First-principles data

## Hf2Pt2S3Se5, two-dimensional crystal
HSEsol results
calculated largest gap near EF: 1.302 eV
calculated energy gap between occupied and unoccupied states: 1.302 eV

## rutile stannic oxide (P4_2/mnm, No. 136), Be-on-Sn substitution, 1-in-16 replacement
hybrid DFT (HSE06) results
calculated energy gap between occupied and unoccupied states: 1.931 eV

## AuInScZn (110) (F-43m, No. 216), 9.4 Å thick film
DFT (r2SCAN) results
vacuum work function: 4.27 eV

## LaYO3 (R-3)
hybrid DFT (HSE06) results
atomic volume: 16.0 Å3/atom

## MnFeNi2 (R3m)
hybrid DFT (HSE06) results
calculated bandgap: 0.00 eV

## LaRh2 (10-10) (P6_3/mmc, No. 194), 9.3 Å thick film
r²SCAN+SOC results
vacuum work function: 2.70 eV

## magnesium orthosilicate (010) (Fddd, No. 70), 4.7 Å thick film
r²SCAN+D3(BJ) results
specific surface energy: 0.99 J m-2

## Mn7CrCo4Ge4 (P-43m)
PBEsol+DMFT results
calculated bandgap: 0.00 eV

## MgPb7Se8 (C2/m, No. 12)
optB86b-vdW results
calculated largest gap near EF: 0.570 eV
calculated energy gap between occupied and unoccupied states: 0.570 eV

## Mo2NiRu (100) (I4/mmm, No. 139), 5.7 Å thick film
HISS results
remark: doubtful: it includes the strain energy of another functional's geometry
specific surface energy: 3.38 J m-2

## MgZrRhIn (F-43m)
vdW-DF-C09 results
hole conductivity effective mass (directional harmonic mean): 0.785 m_0

## Co5Ni6Pd (Cmmm, No. 65)
DFT (PBEsol) results
net magnetization: 1.07 μB/atom

## Ag2Br2HgI2 (C2, No. 5), Cu-on-Ag substitution (site 1 of 2), 1-in-10 replacement
DFT (r2SCAN) results
ΔE_sub: 0.22 eV

## AlTaY (P4/nmm, No. 129), neutral Y vacancy defect, 24-atom supercell, elemental reference states
BLYP results
remark: doubtful: it includes the strain energy of another functional's geometry
E_f: 2.50 eV

## CaCl2O2Pb2 (C2/m, No. 12), two-dimensional crystal, 2 layers thick
hybrid DFT (HSE06) results
E_vac − E_CBM: 2.93 eV

## Pb2SeTe (Pmn21), (010) surface, 12.6 Å film
HSEsol results
remark: doubtful: the cell's symmetry or starting geometry may have kept it from a lower structure
E_vac − E_VBM: 4.76 eV

## Ag2Bi2O2SSe (P4mm, No. 99), P-on-Se substitution, 1-in-4 replacement
optB88-vdW results
calculated largest gap near EF: 0.243 eV
calculated energy gap between occupied and unoccupied states: 0.000 eV

## AlGa2Ni2 (11-20) (P-3m1, No. 164), 8.0 Å thick film
DFT (r2SCAN) results
calculated bandgap: 0.00 eV

## O2SbSc2 (I4/mmm, No. 139), Ge-on-Sb substitution, 1-in-5 replacement
DFT (r2SCAN) results
lattice parameter along the a axis: 3.611 Å
length of lattice vector c: 12.66 Å
mean dopant-site bond length (CN = 20): 3.483 Å
lattice volume change on a per-atom basis: -0.190 %

## IrYZn (Cmcm, No. 63)
DFT-LDA results
DOS within ~0.2 eV of EF: 0.481 states/eV per atom

## Al2FeMn (I-4m2, No. 119)
DFT (r2SCAN) results
remark: doubtful: it includes the strain energy of another functional's geometry
enthalpy of formation: -0.27 eV atom⁻¹

## diiron boride (I4/mcm, No. 140), Ga-on-B substitution, Ga doping level: 25%
hybrid DFT (HSE06) results
DOS within ~0.4 eV of EF: 0.303 states/eV per atom
spin polarisation near the Fermi level: -22.26 %
total spin moment per cell: 22.03 μB
maximum spin magnetic moment on a single atom: 3.018 μB

## CuHfSi2 (100) (P4/nmm, No. 129), 3.7 Å thick film
r²SCAN+SOC results
DOS within ~0.2 eV of EF: 0.326 states/eV per atom

## Be3HgS3Te (R3m, No. 160)
DFT (PBEsol) results
bulk modulus B0: 73 GPa

## AsAu2Ba2Sn (P-6m2, No. 187), Ge-on-As substitution, 1-in-4 replacement
PET-OMAD-S (machine-learned potential) results
ΔE_sub: 0.62 eV

## GaInS2 (I4/mcm, No. 140), Hg-on-Ga substitution, 1-in-8 replacement
PET-OMat-S (machine-learned potential) results
ΔE_sub: 1.89 eV

## Cu3GeMg2 (P6_3/mmc, No. 194), Cd-on-Mg substitution, 1-in-12 replacement
SCAN+rVV10 results
remark: doubtful: it includes the strain energy of another functional's geometry
ΔE_sub: 0.70 eV

## Br4MgPb (P2/m, No. 10), two-dimensional crystal, 2 layers thick
r²SCAN+D3(BJ) results
E_vac − E_VBM: 6.87 eV

## CrMnV3 (001) (Cmcm, No. 63), 4.0 Å thick film
hybrid DFT (HSE06) results
calculated bandgap: 0.00 eV

## AlB2-type yttrium diboride
hybrid DFT (HSE06) results
DOS within ~0.4 eV of EF: 0.237 states/eV per atom

## GaMgNi2 (110) (P4/mmm, No. 123), 6.2 Å thick film
DFT (r2SCAN) results
vacuum work function: 4.48 eV

## Ti4IrAu (P4/mmm), Cu substituting for Ir, 1 in 4
DFT (r2SCAN) results
DOS within ~0.4 eV of EF: 0.557 states/eV per atom